Computed values

crystal; case; theory; remark; ⁶⁹Ga A-tensor eigenvalue of least magnitude [MHz]; ⁶⁹Ga principal hyperfine coupling constant (second largest in magnitude) [MHz]; principal value of A(⁶⁹Ga) with the greatest magnitude [MHz]
hexagonal gallium nitride; interstitial rhodium atom (Rh_i), charge +1, spin 1, about C3v symmetry, nucleus: Ga with 4 N at 1.92 to 2.02 Å and 1 Rh at 2.60 Å, 2.6 Å from the atom with the most spin, mean of 3 alike; hybrid DFT (HSE06); the isotropic part lacks core polarization; -5.82; -6.19; -7.41